DFT results

Ta4FeCu3 (space group P4/mmm), on the lattice of Zr4FeCu3 | optB88-vdW | net spin moment: 0.16 μ_B/atom
CaTiBr5 (space group C2/c) | vdW-DF2 | net spin moment: 0.14 μ_B/atom